DFT-r2SCAN predicts that Li on Si's site in 4H-SiC (P63mc) (on the 2a site with 4 C neighbours at a mean 1.88 Å) (remark: the spin is unsure) has a μ_Li in the PAW sphere at defect charge state q = -2 of 0.03 μ_B.